Simulation summary

formula	symmetry	case	functional	remark	surface energy per unit area [J/m^2]	experiment
corundum-type In2O3	R-3c	(0001) surface, 7.3 Å film	PBE	doubtful: it includes the strain energy of another functional's geometry	1.10	-
beta-tin Si	I41/amd	(110) surface, 8.5 Å film	PET-OMat-S (machine-learned potential)	-	1.07	Si (Fd-3m): surface energy = 1.81 J/m² (single crystal, (110) face, double cantilever beam)
BaS2 (barium disulfide)	Cmmm	(1 0 0) surface, 4.3 Å thin film	PET-MAD-S 1.6 (machine-learned potential)	-	0.64	-
anti-CdI2-type dititanium monoxide(10-10) surface	-	10.2 Å thin film	PBEsol	-	2.88	-
MnNiTe2(11-20) surface	R-3m	3.8 Å thin film	SevenNet-l3i5 (machine-learned potential)	-	0.38	-
In2AlP2As	Cm	(010) surface, 8.2 Å film	SevenNet-l3i5+D3(BJ) (machine-learned potential)	-	0.84	-
Sc2TiSiO7	Cm	(010) surface, 4.3 Å film	WC	doubtful: it includes the strain energy of another functional's geometry	1.38	-
clinopyroxene magnesium metagermanate(0 0 1) surface	C2/c	7.7 Å thin film	PBE	doubtful: the cells may differ in a second way, such as a distortion that only some of them made, so their differences needn't come from the stated change	1.23	-
Pb5S4Se(11-20) surface	R-3m	4.3 Å thin film	PBE	-	0.17	-
In2Ga3As5(11-20) surface	R3m	8.2 Å thin film	PET-MAD-S 1.6 (machine-learned potential)	-	0.58	-
ZrTi2N3	Immm	(010) surface, 8.8 Å film	PET-OMAD-S (machine-learned potential)	-	1.31	-
fcc elemental tin(1 1 0) surface	-	6.8 Å thin film	PET-OMat-S (machine-learned potential)	-	0.20	Sn (I41/amd): mean surface energy = 0.673 J/m² (at melting point, in vacuum, zero creep)
GeSi2N4(0 0 1) surface	P2_1/m	13.6 Å thin film	PBEsol	-	2.06	-
InTe (indium(II) telluride)	I4/mcm	(1 0 1) surface, 10.8 Å thin film	r2SCAN	doubtful: it includes the strain energy of another functional's geometry	0.38	-
rock-salt silver(I) chloride(0 0 1) surface	-	11.2 Å thin film	MACE-MPA-0+D3(BJ) (machine-learned potential)	-	0.36	-
LaFe2P2(1 0 1) surface	I4/mmm	3.6 Å thin film	PET-OMat-S (machine-learned potential)	-	1.47	-
InAlGa2S6(0 1 0) surface	Cm	5.5 Å thin film	PW91	doubtful: it includes the strain energy of another functional's geometry	0.28	-
AuCuSn2(11-20) surface	P-3m1	6.3 Å thin film	PET-OMAD-S (machine-learned potential)	-	0.85	-
Sc2Pt(0 0 1) surface	Pnma	16.5 Å thin film	PBE	-	1.25	-
Ga2AlP3(11-20) surface	P3m1	3.9 Å thin film	PBE	-	0.62	-
α-HGaO2	Pnma	(010) surface, 4.5 Å film	PBEsol	-	1.24	-
Fe2GeSi(1 0 0) surface	P2_1	13.7 Å thin film	PBE	-	1.55	-
B2 RuAl	Pm-3m	(110) surface, 10.5 Å film	PBE	doubtful: it includes the strain energy of another functional's geometry	2.19	-
SnGe2Te3(0 1 0) surface	Cm	6.4 Å thin film	PET-MAD-S 1.6 (machine-learned potential)	-	0.41	-